Relaxed structures from a DFT study of these cases:
- (tert-butylimido)tris(dimethylamido)tantalum adsorbed on a full inhibitor layer of butanethiol (bound by BuSH → C4H9S* + ½ H2; 5.7 per nm²) on bare Ru(0001)
- the reaction Ta(NtBu)(NMe2)3 → C10H26N4Ta* + H* (by C-H scission; Ta(NtBu)(NMe2)3 = (tert-butylimido)tris(dimethylamido)tantalum) at a full inhibitor layer of butanethiol (bound by BuSH → C4H9S* + ½ H2; 5.7 per nm²) on bare Ru(0001)
- the reaction Ta(NtBu)(NMe2)3 → Ta(NtBu)(NMe2)2* + NMe2* (Ta(NtBu)(NMe2)3 = (tert-butylimido)tris(dimethylamido)tantalum) at a full inhibitor layer of butanethiol (bound by BuSH → C4H9S* + ½ H2; 5.7 per nm²) on bare Ru(0001)
- the reaction [C4H9S]* + Ta(NtBu)(NMe2)3 → NMe2* + [C4H9S]Ta(NtBu)(NMe2)2 (Ta(NtBu)(NMe2)3 = (tert-butylimido)tris(dimethylamido)tantalum) at a full inhibitor layer of butanethiol (bound by BuSH → C4H9S* + ½ H2; 5.7 per nm²) on bare Ru(0001)
- (tert-butylimido)tris(dimethylamido)tantalum adsorbed on a full inhibitor layer of butanethiol (bound by BuSH → C4H9S* + ½ H2; 5.7 per nm²), less one molecule per cell, on bare Ru(0001)
- the reaction Ta(NtBu)(NMe2)3 → C10H26N4Ta* + H* (by C-H scission; Ta(NtBu)(NMe2)3 = (tert-butylimido)tris(dimethylamido)tantalum) at a full inhibitor layer of butanethiol (bound by BuSH → C4H9S* + ½ H2; 5.7 per nm²), less one molecule per cell, on bare Ru(0001)
- the reaction [C4H9S]* + Ta(NtBu)(NMe2)3 → NMe2* + [C4H9S]Ta(NtBu)(NMe2)2 (Ta(NtBu)(NMe2)3 = (tert-butylimido)tris(dimethylamido)tantalum) at a full inhibitor layer of butanethiol (bound by BuSH → C4H9S* + ½ H2; 5.7 per nm²), less one molecule per cell, on bare Ru(0001)
- the reaction Ta(NtBu)(NMe2)3 → Ta(NtBu)(NMe2)2* + NMe2* (Ta(NtBu)(NMe2)3 = (tert-butylimido)tris(dimethylamido)tantalum) at a full inhibitor layer of butanethiol (bound by BuSH → C4H9S* + ½ H2; 5.7 per nm²), less one molecule per cell, on bare Ru(0001)

They can include metastable forms and reference structures, such as a clean host or a free molecule. Learned potentials proposed many of the starting structures, and made any amorphous part.

A slab (C46H108N4Ru100S9Ta), relaxed in r2SCAN+rVV10 with the first 50 atoms held:
268
Lattice="13.485 0 0 -6.7425 11.6784 0 0 0 35" pbc="T T F"
Ru 0 1.557 6
Ru 2.697 1.557 6
Ru 5.394 1.557 6
Ru 8.091 1.557 6
Ru 10.788 1.557 6
Ru -1.349 3.893 6
Ru 1.348 3.893 6
Ru 4.045 3.893 6
Ru 6.742 3.893 6
Ru 9.439 3.893 6
Ru -2.697 6.229 6
Ru 0 6.229 6
Ru 2.697 6.229 6
Ru 5.394 6.229 6
Ru 8.091 6.229 6
Ru -4.046 8.564 6
Ru -1.349 8.564 6
Ru 1.348 8.564 6
Ru 4.045 8.564 6
Ru 6.742 8.564 6
Ru -5.394 10.9 6
Ru -2.697 10.9 6
Ru 0 10.9 6
Ru 2.697 10.9 6
Ru 5.394 10.9 6
Ru 1.348 0.779 8.126
Ru 4.045 0.779 8.126
Ru 6.742 0.779 8.126
Ru 9.439 0.779 8.126
Ru 12.136 0.779 8.126
Ru 0 3.114 8.126
Ru 2.697 3.114 8.126
Ru 5.394 3.114 8.126
Ru 8.091 3.114 8.126
Ru 10.788 3.114 8.126
Ru -1.349 5.45 8.126
Ru 1.348 5.45 8.126
Ru 4.045 5.45 8.126
Ru 6.742 5.45 8.126
Ru 9.439 5.45 8.126
Ru -2.697 7.786 8.126
Ru 0 7.786 8.126
Ru 2.697 7.786 8.126
Ru 5.394 7.786 8.126
Ru 8.091 7.786 8.126
Ru -4.046 10.121 8.126
Ru -1.349 10.121 8.126
Ru 1.348 10.121 8.126
Ru 4.045 10.121 8.126
Ru 6.742 10.121 8.126
Ru 5.388 1.556 10.236
Ru 8.087 1.552 10.239
Ru 10.783 1.559 10.238
Ru -1.358 3.895 10.248
Ru 6.734 3.9 10.244
Ru -2.701 6.234 10.232
Ru -0.009 6.223 10.233
Ru 8.089 6.23 10.242
Ru -4.05 8.569 10.24
Ru -1.347 8.557 10.244
Ru 1.354 8.555 10.248
Ru 4.052 8.564 10.235
Ru -2.707 10.902 10.239
Ru 0.004 10.904 10.245
Ru 2.702 10.899 10.232
Ru 0.01 1.554 10.258
Ru 2.69 1.568 10.251
Ru 1.356 3.883 10.25
Ru 4.04 3.893 10.254
Ru 9.445 3.896 10.251
Ru 2.697 6.23 10.258
Ru 5.4 6.241 10.253
Ru 6.736 8.571 10.269
Ru -5.391 10.903 10.266
Ru 5.398 10.9 10.257
Ru 1.352 0.783 12.344
Ru 4.056 0.775 12.292
Ru 6.77 0.774 12.314
Ru 9.433 0.769 12.29
Ru 12.126 0.781 12.313
Ru -0.008 3.136 12.318
Ru 5.396 3.095 12.311
Ru 10.775 3.114 12.318
Ru 8.071 3.15 12.294
Ru -1.337 5.437 12.304
Ru 4.047 5.423 12.313
Ru 9.411 5.436 12.322
Ru 1.333 5.478 12.296
Ru 6.755 5.464 12.283
Ru -2.68 7.747 12.31
Ru 0.007 7.794 12.32
Ru 2.703 7.771 12.323
Ru 8.088 7.777 12.319
Ru -4.018 10.121 12.327
Ru -1.337 10.117 12.301
Ru 1.343 10.132 12.312
Ru 4.044 10.115 12.314
Ru 2.685 3.146 12.353
Ru 5.427 7.771 12.352
Ru 6.748 10.175 12.35
S -4.028 8.491 14.025
S 4.019 8.572 14.027
S 0.017 9.323 14.045
S 5.365 1.505 14.053
S 10.652 1.567 14.065
S -0.17 4.608 14.125
S 3.587 4.3 14.293
S 8.489 4.405 14.254
S -5.876 11.321 14.322
H 6.202 4.632 15.085
H 7.054 6.187 15.119
H 2.066 6.013 15.191
H 8.641 1.371 15.345
H -0.102 1.641 15.281
H -2.227 4.261 15.3
C 7.149 5.119 15.336
H 3.472 1.704 15.455
C -0.062 0.602 15.613
C 9.69 1.238 15.624
C 4.458 1.271 15.643
C -1.218 4.495 15.642
C 2.843 5.365 15.604
H 4.338 0.188 15.748
H 12.401 0.218 15.656
H 9.871 0.176 15.814
C -4.546 8.204 15.769
H 7.865 8.409 15.765
C 3.811 8.86 15.84
H 3.696 5.986 15.902
H -1.61 6.584 15.862
H 9.099 7.134 15.933
C 0.127 9.139 15.871
H 3.171 9.744 15.909
H 5.723 9.801 15.951
H 0.961 8.458 16.053
H -0.437 11.176 16.093
H -0.827 3.65 16.215
H 3.265 8 16.234
H -0.798 8.638 16.164
H 1.267 10.897 16.332
C -1.159 5.775 16.448
H 1.392 4.083 16.536
H 5.713 8.131 16.475
C 5.147 9.068 16.523
C 0.276 10.488 16.549
H 9.834 3.138 16.585
H -0.111 6.053 16.61
H -3.975 10.111 16.557
H 5.17 2.995 16.686
C 5.143 1.909 16.831
C 10.089 2.097 16.799
C 2.358 4.541 16.781
C 7.547 4.863 16.781
H -2.76 8.859 16.777
C -3.837 9.053 16.803
C 0.649 0.451 16.947
H 1.672 0.833 16.858
H 6.186 1.578 16.896
H 11.172 2.06 16.937
H 8.58 5.195 16.938
H 3.052 3.712 16.954
H 7.545 3.783 16.971
H -5.999 11.064 17.191
H 6.649 6.638 17.571
H 5.611 5.228 17.657
H -2.943 5.618 17.651
C -1.858 5.632 17.801
C 6.648 5.565 17.788
H -0.146 2.235 17.856
H 1.66 6.269 17.868
H 8.313 1.707 17.954
H 3.348 1.818 18.006
C 4.997 9.519 17.977
H 4.347 10.404 18.007
H 12.382 0.794 18.145
C -0.073 1.164 18.086
C 4.407 1.562 18.121
C 9.401 1.659 18.089
C 2.254 5.367 18.06
C 0.05 10.434 18.059
H -1.609 4.657 18.238
C -4.394 8.755 18.194
H 8.001 8.881 18.168
H 4.439 0.478 18.268
H 9.633 0.606 18.293
H 3.255 5.72 18.331
H -1.625 7.723 18.329
H -0.954 10.041 18.254
H -4.222 7.698 18.431
H 5.97 9.854 18.351
H 1.095 8.571 18.464
H 0.056 11.457 18.451
H 3.482 8.071 18.563
H 2.088 10.016 18.651
C -1.473 6.738 18.775
C 1.086 9.608 18.806
H 5.132 7.587 18.942
C 4.451 8.439 18.902
H 0.645 4.24 18.974
H -0.418 6.661 19.049
H 9.614 3.577 19.057
H -3.961 10.691 19.06
H 4.884 3.356 19.241
C 1.652 4.587 19.219
C 7.107 5.335 19.222
C 4.971 2.271 19.341
C 9.817 2.525 19.268
C -3.808 9.635 19.289
C 0.598 0.976 19.437
H 1.626 1.347 19.43
H 7.174 4.268 19.443
H 8.099 5.765 19.383
H -2.735 9.471 19.4
H 6.03 2.037 19.477
H 10.889 2.428 19.468
H 2.255 3.706 19.451
H -2.06 6.695 19.695
H -6.108 11.595 19.706
H 4.321 8.813 19.919
H 0.893 9.6 19.881
H 6.427 5.784 19.95
H 1.585 5.194 20.126
H 0.053 1.503 20.225
H 9.289 2.264 20.189
H 4.449 1.975 20.254
H -4.274 9.43 20.256
H 5.051 11.18 20.508
H -1.11 4.168 20.646
H 10.087 5.029 20.782
H 7.673 0.758 20.852
H 3.396 11.656 20.932
C 4.347 11.316 21.342
H 7.12 3.163 21.506
H 6.21 0.195 21.677
C -1.115 4.082 21.743
C 7.269 0.43 21.813
H 4.188 10.33 21.803
C 10.125 4.902 21.874
H -0.434 3.265 22.005
H 0.149 0.036 22.08
H -0.692 5.014 22.147
H 1.052 11.198 22.11
N 11.033 3.837 22.245
H 9.118 4.684 22.226
N 11.603 0.591 22.305
H -3.042 5.864 22.303
H 5.659 2.621 22.35
C 6.731 2.799 22.459
C 12.873 0.157 22.861
C 7.463 1.518 22.878
N 8.861 1.801 23.025
Ta 10.608 2.106 23.151
H 6.882 3.576 23.21
H 6.03 10.872 23.382
H -0.231 0.881 23.587
H 5.839 0.786 24.131
C 6.903 1.023 24.217
H 7.434 0.124 24.537
H -0.603 3.172 24.534
H 7.027 1.79 24.984
N 11.084 2.212 25.079
C -1.152 2.861 25.429
H 9.386 1.368 25.956
H -0.497 2.191 26.004
H -1.322 3.764 26.033
C 10.316 1.85 26.251
H 10.878 1.159 26.894
H 10.072 2.734 26.859

A slab (C46H108N4Ru100S9Ta), relaxed in r2SCAN+rVV10 with the first 50 atoms held:
268
Lattice="13.485 0 0 -6.7425 11.6784 0 0 0 35" pbc="T T F"
Ru 0 1.557 6
Ru 2.697 1.557 6
Ru 5.394 1.557 6
Ru 8.091 1.557 6
Ru 10.788 1.557 6
Ru -1.349 3.893 6
Ru 1.348 3.893 6
Ru 4.045 3.893 6
Ru 6.742 3.893 6
Ru 9.439 3.893 6
Ru -2.697 6.229 6
Ru 0 6.229 6
Ru 2.697 6.229 6
Ru 5.394 6.229 6
Ru 8.091 6.229 6
Ru -4.046 8.564 6
Ru -1.349 8.564 6
Ru 1.348 8.564 6
Ru 4.045 8.564 6
Ru 6.742 8.564 6
Ru -5.394 10.9 6
Ru -2.697 10.9 6
Ru 0 10.9 6
Ru 2.697 10.9 6
Ru 5.394 10.9 6
Ru 1.348 0.779 8.126
Ru 4.045 0.779 8.126
Ru 6.742 0.779 8.126
Ru 9.439 0.779 8.126
Ru 12.136 0.779 8.126
Ru 0 3.114 8.126
Ru 2.697 3.114 8.126
Ru 5.394 3.114 8.126
Ru 8.091 3.114 8.126
Ru 10.788 3.114 8.126
Ru -1.349 5.45 8.126
Ru 1.348 5.45 8.126
Ru 4.045 5.45 8.126
Ru 6.742 5.45 8.126
Ru 9.439 5.45 8.126
Ru -2.697 7.786 8.126
Ru 0 7.786 8.126
Ru 2.697 7.786 8.126
Ru 5.394 7.786 8.126
Ru 8.091 7.786 8.126
Ru -4.046 10.121 8.126
Ru -1.349 10.121 8.126
Ru 1.348 10.121 8.126
Ru 4.045 10.121 8.126
Ru 6.742 10.121 8.126
Ru 5.387 1.556 10.235
Ru 8.088 1.552 10.238
Ru 10.783 1.559 10.237
Ru -1.357 3.895 10.247
Ru 1.359 3.882 10.25
Ru 6.735 3.9 10.243
Ru 9.446 3.896 10.25
Ru -2.701 6.235 10.232
Ru -0.009 6.224 10.232
Ru 8.091 6.23 10.242
Ru -4.051 8.57 10.239
Ru -1.346 8.557 10.244
Ru 1.355 8.554 10.248
Ru 4.053 8.564 10.235
Ru -2.706 10.902 10.238
Ru 0.005 10.905 10.244
Ru 2.703 10.9 10.232
Ru 0.011 1.554 10.258
Ru 2.691 1.568 10.251
Ru 4.041 3.892 10.254
Ru 2.697 6.231 10.257
Ru 5.4 6.241 10.252
Ru 6.737 8.571 10.269
Ru -5.39 10.904 10.265
Ru 5.4 10.899 10.256
Ru 1.353 0.784 12.345
Ru 4.055 0.772 12.293
Ru 6.773 0.775 12.314
Ru 9.433 0.769 12.291
Ru 12.127 0.781 12.311
Ru -0.005 3.137 12.317
Ru 5.399 3.098 12.31
Ru 10.777 3.115 12.316
Ru 8.074 3.153 12.294
Ru -1.337 5.438 12.303
Ru 4.048 5.421 12.313
Ru 9.412 5.434 12.324
Ru 1.332 5.478 12.295
Ru 6.75 5.466 12.28
Ru -2.679 7.747 12.309
Ru 0.008 7.794 12.32
Ru 2.703 7.77 12.322
Ru 8.089 7.775 12.32
Ru -4.017 10.121 12.327
Ru -1.335 10.118 12.3
Ru 1.344 10.132 12.312
Ru 4.046 10.115 12.313
Ru 2.688 3.145 12.354
Ru 5.428 7.77 12.351
Ru 6.75 10.175 12.35
S 5.371 1.503 14.047
S -4.025 8.491 14.024
S 4.021 8.571 14.022
S 0.019 9.323 14.043
S 10.665 1.564 14.059
S -0.165 4.611 14.121
S 3.594 4.295 14.293
S 8.516 4.39 14.26
S -5.872 11.315 14.32
H 6.23 4.634 15.09
H 7.09 6.184 15.114
H 2.069 6.004 15.198
H -0.124 1.626 15.28
H -2.218 4.282 15.307
C 7.18 5.117 15.337
H 8.678 1.314 15.365
H 3.491 1.672 15.469
C -0.067 0.588 15.613
C 9.733 1.214 15.632
C 4.487 1.259 15.649
C -1.204 4.503 15.644
C 2.848 5.356 15.608
H 12.404 0.187 15.663
H 4.392 0.175 15.762
H 9.95 0.16 15.827
C -4.533 8.211 15.772
H 7.879 8.419 15.774
C 3.821 8.848 15.838
H 3.699 5.976 15.91
H -1.562 6.598 15.869
H 9.111 7.142 15.941
C 0.141 9.145 15.87
H 3.193 9.739 15.914
H 0.955 8.439 16.049
H 5.746 9.764 15.952
H -0.343 11.207 16.073
H -0.819 3.652 16.211
H 3.265 7.993 16.227
H -0.796 8.675 16.174
H 1.344 10.858 16.334
H 1.393 4.075 16.538
C -1.128 5.779 16.455
H 5.714 8.09 16.464
C 5.161 9.034 16.519
H -3.945 10.121 16.543
C 0.335 10.491 16.542
H 9.845 3.126 16.574
H -0.077 6.038 16.624
H 5.181 3.004 16.67
C 5.171 1.919 16.826
C 10.119 2.092 16.798
C 2.362 4.525 16.781
C 7.578 4.867 16.783
H -2.74 8.859 16.772
C -3.815 9.064 16.797
C 0.653 0.447 16.944
H 1.669 0.849 16.851
H 6.22 1.604 16.885
H 11.202 2.075 16.936
H 3.053 3.691 16.946
H 8.618 5.185 16.932
H 7.561 3.789 16.983
H -5.975 11.061 17.183
H -2.923 5.638 17.642
H 6.723 6.665 17.566
H 5.653 5.278 17.66
C -1.839 5.642 17.802
C 6.697 5.594 17.789
H -0.161 2.213 17.872
H 1.681 6.252 17.881
H 8.348 1.684 17.953
H 3.386 1.81 18.013
C 5.016 9.478 17.976
H 4.376 10.37 18.01
C 0.091 10.454 18.049
H 12.385 0.758 18.149
C -0.075 1.141 18.09
C 4.45 1.574 18.125
C 9.436 1.655 18.092
C 2.269 5.344 18.066
H -1.601 4.665 18.242
C -4.372 8.782 18.193
H 8.027 8.928 18.17
H -0.925 10.088 18.235
H 4.504 0.492 18.283
H 9.685 0.606 18.305
H 3.274 5.689 18.335
H -1.599 7.731 18.333
H -4.217 7.724 18.434
H 5.992 9.799 18.354
H 0.119 11.479 18.436
H 3.482 8.043 18.545
H 1.09 8.569 18.47
H 2.11 9.994 18.67
C -1.454 6.744 18.779
C 1.098 9.607 18.811
H 5.125 7.538 18.928
C 4.453 8.398 18.891
H 0.658 4.219 18.976
H -3.892 10.715 19.043
H 9.608 3.582 19.051
H -0.401 6.662 19.059
H 4.908 3.389 19.219
C 1.665 4.564 19.224
C 7.151 5.362 19.224
C 5.01 2.306 19.333
C 9.834 2.535 19.267
C -3.766 9.657 19.282
C 0.604 0.947 19.437
H 1.625 1.336 19.429
H 8.158 5.758 19.379
H -2.697 9.465 19.397
H 6.073 2.087 19.467
H 10.907 2.461 19.468
H 2.268 3.681 19.453
H 7.18 4.295 19.455
H -2.046 6.704 19.697
H -6.081 11.563 19.688
H 6.488 5.842 19.948
H 4.324 8.766 19.91
H 0.889 9.603 19.884
H 1.599 5.169 20.131
H 0.053 1.452 20.234
H 9.311 2.265 20.189
H -4.24 9.472 20.249
H 4.497 2.015 20.252
H 5.029 11.151 20.471
H -1.013 4.108 20.711
H 10.187 4.981 20.837
H 7.683 0.747 20.875
H 3.384 11.628 20.932
C 4.338 11.267 21.318
H 7.222 3.181 21.51
H 6.198 0.244 21.701
C 7.265 0.442 21.838
C -1.028 3.995 21.805
H 4.176 10.268 21.751
C 10.223 4.846 21.929
H -6.593 11.613 22.047
H -0.364 3.16 22.052
H 1.015 11.196 22.145
H -0.592 4.91 22.236
N 11.613 0.507 22.303
H 5.733 2.692 22.337
N 11.112 3.763 22.292
H 9.212 4.643 22.281
H -2.926 5.798 22.365
C 6.809 2.835 22.459
C 12.88 0.04 22.838
C 7.493 1.533 22.894
N 8.9 1.768 23.043
Ta 10.654 2.029 23.175
H 6.975 3.611 23.209
H 6.029 10.74 23.328
H -0.21 0.735 23.584
H 5.835 0.887 24.148
C 6.909 1.073 24.235
H 7.396 0.152 24.562
H -0.518 2.985 24.571
H 7.069 1.838 24.996
N 11.13 2.095 25.106
C -1.079 2.685 25.463
H 9.393 1.323 25.969
H -0.452 1.978 26.026
H -1.209 3.585 26.08
C 10.348 1.747 26.272
H 10.874 1.011 26.896
H 10.155 2.629 26.9

A slab (C42H99N4Ru100S8Ta), relaxed in r2SCAN+rVV10 with the first 50 atoms held:
254
Lattice="13.485 0 0 -6.7425 11.6784 0 0 0 32.5" pbc="T T F"
Ru 0 1.557 6
Ru 2.697 1.557 6
Ru 5.394 1.557 6
Ru 8.091 1.557 6
Ru 10.788 1.557 6
Ru -1.349 3.893 6
Ru 1.348 3.893 6
Ru 4.045 3.893 6
Ru 6.742 3.893 6
Ru 9.439 3.893 6
Ru -2.697 6.229 6
Ru 0 6.229 6
Ru 2.697 6.229 6
Ru 5.394 6.229 6
Ru 8.091 6.229 6
Ru -4.046 8.564 6
Ru -1.349 8.564 6
Ru 1.348 8.564 6
Ru 4.045 8.564 6
Ru 6.742 8.564 6
Ru -5.394 10.9 6
Ru -2.697 10.9 6
Ru 0 10.9 6
Ru 2.697 10.9 6
Ru 5.394 10.9 6
Ru 1.348 0.779 8.126
Ru 4.045 0.779 8.126
Ru 6.742 0.779 8.126
Ru 9.439 0.779 8.126
Ru 12.136 0.779 8.126
Ru 0 3.114 8.126
Ru 2.697 3.114 8.126
Ru 5.394 3.114 8.126
Ru 8.091 3.114 8.126
Ru 10.788 3.114 8.126
Ru -1.349 5.45 8.126
Ru 1.348 5.45 8.126
Ru 4.045 5.45 8.126
Ru 6.742 5.45 8.126
Ru 9.439 5.45 8.126
Ru -2.697 7.786 8.126
Ru 0 7.786 8.126
Ru 2.697 7.786 8.126
Ru 5.394 7.786 8.126
Ru 8.091 7.786 8.126
Ru -4.046 10.121 8.126
Ru -1.349 10.121 8.126
Ru 1.348 10.121 8.126
Ru 4.045 10.121 8.126
Ru 6.742 10.121 8.126
Ru 5.388 1.558 10.238
Ru 8.094 1.554 10.245
Ru 10.789 1.559 10.235
Ru -1.359 3.891 10.243
Ru 6.738 3.9 10.249
Ru -2.707 6.242 10.231
Ru -0.006 6.223 10.231
Ru -4.048 8.569 10.236
Ru 4.052 8.563 10.233
Ru -5.389 10.907 10.249
Ru -2.7 10.907 10.234
Ru 0.004 10.906 10.248
Ru 2.705 10.905 10.235
Ru 0.005 1.545 10.257
Ru 2.685 1.561 10.255
Ru 1.359 3.884 10.253
Ru 4.042 3.889 10.258
Ru 9.446 3.896 10.255
Ru 2.697 6.229 10.264
Ru 5.399 6.234 10.25
Ru 8.093 6.231 10.253
Ru -1.357 8.558 10.255
Ru 1.355 8.556 10.25
Ru 6.744 8.565 10.259
Ru 5.394 10.901 10.264
Ru 1.352 0.776 12.3
Ru 4.032 0.768 12.316
Ru 6.784 0.778 12.316
Ru 9.455 0.766 12.309
Ru 0.009 3.115 12.316
Ru 5.409 3.102 12.318
Ru 10.788 3.1 12.326
Ru 8.086 3.159 12.311
Ru -1.354 5.448 12.29
Ru 4.042 5.417 12.326
Ru 9.426 5.427 12.322
Ru 1.324 5.469 12.308
Ru 6.743 5.466 12.283
Ru -2.698 7.765 12.328
Ru 0 7.798 12.317
Ru 2.698 7.767 12.324
Ru 5.431 7.766 12.337
Ru 8.069 7.792 12.336
Ru -4.039 10.135 12.303
Ru -1.342 10.117 12.305
Ru 1.344 10.132 12.314
Ru 4.047 10.118 12.318
Ru 6.761 10.16 12.286
Ru 12.181 0.748 12.352
Ru 2.696 3.137 12.364
S 5.385 1.501 14.037
S 4.065 8.551 14.005
S 0.015 9.322 14.041
S 10.736 1.546 14.081
S -0.168 4.629 14.062
S -4.097 8.635 14.074
S 3.562 4.278 14.319
S 8.631 4.382 14.276
H 6.968 6.153 14.745
H -4.318 11.418 14.833
H -5.905 10.734 15.009
H 2.302 6.163 15.216
C 7.339 5.266 15.277
H 8.75 1.459 15.391
H 6.505 4.572 15.41
H -1.968 4.052 15.46
H 5.097 10.678 15.456
C -4.948 10.85 15.533
C 2.576 5.176 15.6
C 9.789 1.247 15.659
C 4.686 1.34 15.741
H 1.5 1.849 15.66
H 3.685 1.766 15.65
C -1.009 4.515 15.691
H -1.786 6.504 15.687
C -4.319 9.488 15.731
H 9.894 0.173 15.826
H 1.663 4.602 15.759
C 4.112 8.82 15.827
H 4.595 0.262 15.907
C 0.11 9.137 15.866
H -0.071 1.187 16.044
H 0.834 8.338 16.048
H 3.1 9.144 16.088
H 6.147 9.437 16.109
H -0.086 11.251 16.055
H -0.878 8.785 16.176
H -3.311 9.556 16.153
C 5.145 9.87 16.196
H -0.417 3.83 16.307
C -1.179 5.869 16.345
H 4.301 7.846 16.282
H 1.532 10.67 16.332
C 0.938 1.33 16.444
H 8.817 6.343 16.397
H -0.202 6.355 16.446
H -4.922 8.819 16.353
C 0.48 10.447 16.532
H 5.551 3.095 16.603
H 10.142 3.129 16.592
C 7.984 5.657 16.597
H 4.345 5.728 16.69
C 5.48 2.027 16.83
C 10.244 2.071 16.844
C -5.156 11.673 16.795
H 6.505 1.641 16.851
C 3.377 5.254 16.885
H 11.304 1.891 17.058
H 8.425 4.761 17.053
H 6.529 7.157 17.124
H 3.601 4.239 17.234
H 2.546 0.164 17.294
H 0.879 1.991 17.313
H -5.78 11.124 17.512
H -2.792 5.22 17.603
C 7.009 6.285 17.586
C 4.923 10.435 17.598
C -1.836 5.738 17.716
H 2.493 7.051 17.665
H 3.875 10.74 17.687
H 5.511 11.351 17.707
H 8.348 1.932 17.839
H 6.208 5.568 17.793
H -2.707 7.722 17.781
C 2.64 6.013 17.983
C 0.216 10.444 18.035
C 9.405 1.787 18.089
H 1.635 5.588 18.106
C 4.818 1.829 18.194
H 3.787 2.202 18.154
H -0.84 10.199 18.205
H 9.509 0.736 18.379
H 4.734 0.757 18.405
H -1.216 5.1 18.358
C -2.065 7.082 18.393
H 0.36 11.459 18.419
H 0.943 8.445 18.503
H -1.123 7.613 18.552
H 4.719 8.528 18.621
H 8.434 7.466 18.722
H 6.337 9.222 18.701
C 5.271 9.466 18.718
H 2.154 9.709 18.681
C 1.094 9.478 18.82
C 7.683 6.688 18.891
H -3.101 10.384 18.899
H -0.264 1.156 18.99
H 9.571 3.734 19.026
H 0.973 3.3 19.127
H 5.659 3.587 19.149
H 4.384 6.393 19.218
C 5.565 2.512 19.33
C 9.776 2.687 19.26
H 8.193 5.833 19.344
C 3.38 5.971 19.312
H 6.576 2.108 19.44
H -2.547 6.962 19.366
H 10.841 2.608 19.493
H 6.963 7.069 19.618
H -4.717 10.462 19.589
H 3.495 4.94 19.654
H 5.036 9.884 19.7
C -3.668 10.265 19.835
H 0.88 9.529 19.89
C -0.098 1.005 20.065
H 2.855 6.527 20.092
H -3.584 9.211 20.138
H 9.214 2.43 20.16
C 1.007 3.126 20.214
H 6.736 11.604 20.229
H 5.041 2.371 20.278
H -1.161 11.209 20.286
N 1.082 1.714 20.521
H 12.481 1.339 20.593
H 0.101 3.583 20.641
H 1.874 3.646 20.616
N -3.192 11.158 20.871
C -1.785 10.956 21.154
H -1.581 9.905 21.409
H 7.679 9.861 21.626
Ta 2.294 0.742 21.778
H 4.384 4.199 21.751
H -1.474 11.58 21.989
H 5.899 2.336 22.545
N 3.242 1.948 22.675
H 2.922 4.607 22.664
H 6.287 10.078 22.697
C 7.386 10.104 22.652
C 3.955 4.264 22.752
N -5.577 11.395 23.062
H 4.52 5.005 23.323
H 7.767 9.296 23.293
C 4.003 2.895 23.441
C 5.46 2.425 23.541
H 5.51 1.451 24.03
H 6.057 3.135 24.119
C 0.798 0.034 24.425
H 13.191 0.08 24.541
H 1.214 0.997 24.713
C 3.404 3.008 24.848
H 2.365 3.338 24.789
H -5.574 10.949 25.126
H 3.432 2.037 25.347
H 3.964 3.726 25.452
